{"formula": "trigonal BaNiTeO6", "sg": "No. 149", "xc": "r2SCAN+U", "largest longitudinal e [C/m²]": 0.38, "largest longitudinal d [pC/N]": 4.1, "largest shear d [pC/N]": 9.7, "size of hydrostatic d [pC/N]": 0.0, "largest longitudinal g [mV m/N]": 38.3, "largest thickness coupling k2 [%]": 0.7}